ωB97M-V//ωB97X-D3(BJ) predicts that gaseous Si(NEtMe)(OMe)2 (name: (ethylmethylamido)dimethoxosilicon) has an energy change of the cation on relaxation from the neutral geometry of -1.63 eV and a ΔE for anion relaxation from the neutral equilibrium structure of -0.85 eV. ωB97M-V//ωB97X-D3(BJ) gives gaseous iPrNH2 (name: isopropylamine) an energy change of the cation on relaxation from the neutral geometry of -0.70 eV. ωB97M-V//ωB97X-D3(BJ) gives gaseous ZnMe(NEt2) (name: (diethylamido)(methyl)zinc) an energy change of the cation on relaxation from the neutral geometry of -0.18 eV. ωB97M-V//ωB97X-D3(BJ) gives gaseous TiEt (name: ethyltitanium) a ΔE for cation relaxation from the neutral equilibrium structure to a rearranged structure of -0.33 eV and a ΔE for anion relaxation from the neutral equilibrium structure of -0.02 eV. ωB97M-V//ωB97X-D3(BJ) gives gaseous PtOBr (name: bromooxoplatinum) (remark: a ground state's spin is unsure; spin-contaminated) an energy change of the cation on relaxation from the neutral geometry of -0.11 eV and a ΔE for anion relaxation from the neutral equilibrium structure of -0.63 eV. ωB97M-V//ωB97X-D3(BJ) gives gaseous AlMe(AsH3) (name: (arsine)(methyl)aluminium) an energy change of the cation on relaxation from the neutral geometry of -0.44 eV. ωB97M-V//ωB97X-D3(BJ) predicts that gaseous PGMEA (name: 1-methoxy-2-propyl acetate) has a ΔE for cation relaxation from the neutral equilibrium structure to a rearranged structure of -1.55 eV. ωB97M-V//ωB97X-D3(BJ) predicts that gaseous SnCl3(OiPr) (name: trichloro(isopropoxo)tin) (remark: the ion is at best metastable) has an energy change of the cation on relaxation from the neutral geometry of -0.77 eV. ωB97M-V//ωB97X-D3(BJ) gives gaseous Ir(CO)2 (name: dicarbonyliridium) (remark: a ground state's spin is unsure; the ion may have a lower form) an energy change of the cation on relaxation from the neutral geometry of -0.21 eV. ωB97M-V//ωB97X-D3(BJ) gives gaseous Ru(CO)2(NH3) (name: amminedicarbonylruthenium) an energy change of the cation on relaxation from the neutral geometry of -0.25 eV and a ΔE for anion relaxation from the neutral equilibrium structure of -0.09 eV. ωB97M-V//ωB97X-D3(BJ) predicts that gaseous NClBr (name: bromochloronitrogen) has an energy change of the cation on relaxation from the neutral geometry of -0.22 eV and an adiabatic minus vertical energy of the anion (relaxed anion is a loose complex of fragments) of -0.52 eV. ωB97M-V//ωB97X-D3(BJ) gives gaseous Au(PH3) (name: (phosphine)gold) an energy change of the cation on relaxation from the neutral geometry of -0.14 eV and a ΔE for anion relaxation from the neutral equilibrium structure of -0.77 eV. ωB97M-V//ωB97X-D3(BJ) gives gaseous WCl3 (name: tungsten trichloride) (remark: a ground state's spin is unsure) an energy change of the cation on relaxation from the neutral geometry of -0.29 eV. ωB97M-V//ωB97X-D3(BJ) gives gaseous Be(OH)2 (name: dihydroxoberyllium) an energy change of the cation on relaxation from the neutral geometry of -0.34 eV. ωB97M-V//ωB97X-D3(BJ) predicts that gaseous BMe2(SiCl3) (name: dimethyl(trichlorosilyl)borane) has an energy change of the cation on relaxation from the neutral geometry of -0.86 eV and a ΔE for anion relaxation from the neutral equilibrium structure of -0.63 eV. ωB97M-V//ωB97X-D3(BJ) gives gaseous SeOF (name: fluorooxoselenium) an energy change of the cation on relaxation from the neutral geometry of -0.19 eV and a ΔE for anion relaxation from the neutral equilibrium structure of -0.23 eV. ωB97M-V//ωB97X-D3(BJ) gives gaseous SiMe2(OH)2 (name: dihydroxydimethylsilane) an energy change of the cation on relaxation from the neutral geometry of -0.91 eV. ωB97M-V//ωB97X-D3(BJ) predicts that gaseous SnBr3I (name: tribromoiodotin) has an energy change of the cation on relaxation from the neutral geometry of -0.53 eV and a ΔE for anion relaxation from the neutral equilibrium structure of -0.98 eV. ωB97M-V//ωB97X-D3(BJ) gives gaseous WOS (name: oxosulfidotungsten) (remark: a ground state's spin is unsure; spin-contaminated) an energy change of the cation on relaxation from the neutral geometry of -0.08 eV and a ΔE for anion relaxation from the neutral equilibrium structure of -0.33 eV. ωB97M-V//ωB97X-D3(BJ) gives gaseous W(CO)(NO) (name: carbonyl(nitrosyl)tungsten) (remark: a ground state's spin is unsure; spin-contaminated) an energy change of the cation on relaxation from the neutral geometry of -0.20 eV. ωB97M-V//ωB97X-D3(BJ) gives gaseous CHF2CH2 (name: 2,2-difluoroethyl radical) a ΔE for cation relaxation from the neutral equilibrium structure to a rearranged structure of -2.77 eV and an adiabatic minus vertical energy of the anion (relaxed anion is a loose complex of fragments) of -1.07 eV. ωB97M-V//ωB97X-D3(BJ) gives gaseous BH2(NMe2) (name: (dimethylamino)borane) an energy change of the cation on relaxation from the neutral geometry of -0.36 eV. ωB97M-V//ωB97X-D3(BJ) gives gaseous ScEtCl2 (name: dichloro(ethyl)scandium) an energy change of the cation on relaxation from the neutral geometry of -0.86 eV and an anion relaxation energy, E(rearranged minimum) − E(neutral geometry) of -0.48 eV. ωB97M-V//ωB97X-D3(BJ) predicts that gaseous TiCpBr (name: bromo(cyclopentadienyl)titanium) has an energy change of the cation on relaxation from the neutral geometry of -0.10 eV. ωB97M-V//ωB97X-D3(BJ) predicts that gaseous TiF(NH3) (name: amminefluorotitanium) (remark: a ground state's spin is unsure) has an energy change of the cation on relaxation from the neutral geometry of -0.14 eV and a ΔE for anion relaxation from the neutral equilibrium structure of -0.01 eV. ωB97M-V//ωB97X-D3(BJ) predicts that gaseous ScOBr (name: bromooxoscandium) has an energy change of the cation on relaxation from the neutral geometry of -0.56 eV and a ΔE for anion relaxation from the neutral equilibrium structure of -0.11 eV. ωB97M-V//ωB97X-D3(BJ) predicts that gaseous InMe2(SH) (name: dimethyl(sulfanyl)indium) has an energy change of the cation on relaxation from the neutral geometry of -0.64 eV. ωB97M-V//ωB97X-D3(BJ) gives gaseous PdCl (name: palladium monochloride) an energy change of the cation on relaxation from the neutral geometry of -0.03 eV and a ΔE for anion relaxation from the neutral equilibrium structure of -0.04 eV. ωB97M-V//ωB97X-D3(BJ) predicts that gaseous SiH3(iPr-amd) (name: (N,N'-diisopropylacetamidinato)silane) has a ΔE for cation relaxation from the neutral equilibrium structure to a rearranged structure of -0.96 eV. ωB97M-V//ωB97X-D3(BJ) gives gaseous Si(OH)2(OEt)2 (name: diethoxydihydroxysilane) an energy change of the cation on relaxation from the neutral geometry of -0.77 eV. ωB97M-V//ωB97X-D3(BJ) gives gaseous FeCl2(CO)2 (name: dicarbonyldichloroiron) (remark: a ground state's spin is unsure) an energy change of the cation on relaxation from the neutral geometry of -0.26 eV. ωB97M-V//ωB97X-D3(BJ) gives gaseous Zn(SMe) (name: (methanethiolato)zinc) an energy change of the cation on relaxation from the neutral geometry of -0.07 eV and a ΔE for anion relaxation from the neutral equilibrium structure of -0.19 eV.